Calculated properties

Calculations on intermetallic ScZrCdZn [P4mm] with GGA-PBEsol yield an in-plane ρλ product of 20.41 10⁻¹⁶ Ω m² and a ρλ along the c-axis of 17.24 10⁻¹⁶ Ω m².